[PBE0@PBE] SnCaO2 (R3m): calculated smallest direct gap = 3.912 eV
[revPBE] KBiTi2O6 (Fm-3m): calculated smallest direct gap = 1.679 eV; vs experimental value: K0.5Bi0.5TiO3 (alloy, P4mm): optical gap = 3.01 eV (ceramic, direct-gap Tauc plot, UV-visible Tauc plot)
[AM05] Zn3MgSe2Te2 (P3m1), +1.6% biaxial strain in the (0001) plane: calculated smallest direct gap = 0.830 eV
[GLLB-SC] Ti2CaGeO6 (Fm-3m), at 6 GPa: calculated smallest direct gap = 4.218 eV